DFT results

Compound  Symmetry  System  Functional  Result
NiAl3O5  No. 10  double counting: following, bands: r2scan, kelvin: 600  r2SCAN+DMFT at 600 K, paramagnetic  paramagnetic bandgap Eg calculated with DMFT 0.0 eV
AlVSiBO6  P21/c  double counting: following, bands: r2scan, kelvin: 600  r2SCAN+DMFT at 600 K, paramagnetic  paramagnetic bandgap Eg calculated with DMFT 5.4 eV; maximum persistent local moment μ_loc (one Cartesian component, paramagnetic DMFT) 2.97 Bohr magnetons; largest instantaneous local magnetic moment along one axis from DMFT 3.02 Bohr magnetons
Mo2Si2O7  C2/m  double counting: following, bands: r2scan, kelvin: 600  r2SCAN+DMFT at 600 K, paramagnetic  paramagnetic bandgap Eg calculated with DMFT 2.5 eV; maximum persistent local moment μ_loc (one Cartesian component, paramagnetic DMFT) 2.84 Bohr magnetons; largest instantaneous local magnetic moment along one axis from DMFT 2.98 Bohr magnetons
BeAlVO4  Pnma  double counting: following, bands: pbesol, kelvin: 600  PBEsol+DMFT at 600 K, paramagnetic  paramagnetic bandgap Eg calculated with DMFT 1.5 eV; maximum persistent local moment μ_loc (one Cartesian component, paramagnetic DMFT) 1.98 Bohr magnetons; largest instantaneous local magnetic moment along one axis from DMFT 2.15 Bohr magnetons